Simulation summary

Within r2SCAN, In4P2AsSb [C2] (remark: doubtful: the gap is so narrow that the bands may be inverted) is found to have a directionally averaged hole effective mass (harmonic mean) of 0.060 m0.
Sn2Si3Ge5 [C2] was studied in PET-OMat-S (machine-learned potential), where its average volume per atom equals 25 A^3/atom.
Cr5B2Si [I4/mcm] was studied in r2SCAN, where its formation enthalpy equals -0.2 eV/atom.
Within PBE+U, Mn3Cd2O8 [C2/m] is found to have a net spin moment of 0.7 μ_B/atom.
Au2ClBr [P4/mmm] was studied in PBEsol, where its wavenumber of the lowest-lying optical phonon at the Brillouin zone centre (negative if imaginary) equals -119.5 cm⁻¹.
Al2SeS [R3m] (+2.4% (0001) biaxial strain, out-of-plane dimension fixed) was studied in PBE+D3(BJ), where its directionally averaged hole effective mass (harmonic mean) equals 0.531 m0, its ΔE vs. the undeformed cell equals 9.870 meV/atom and its average in-plane stress (tensile positive) equals 2.812 GPa.
Within PET-OMat-S (machine-learned potential), CuNiRh2 [Cm] (uniaxial [100] strain of -0.75%) is found to have a ΔE vs. the undeformed cell of 0.407 meV/atom and a uniaxial stress (tension positive) of -1.304 GPa.
BSbO4 [P3121] was studied in PBE, where its wavenumber of the lowest-lying optical phonon at the Brillouin zone centre (negative if imaginary) equals 54.12 cm⁻¹, its mean clamped-ion dielectric constant equals 3.866, its directionally averaged long-wavelength refractive index equals 1.966 and its extraordinary minus ordinary refractive index equals 0.059.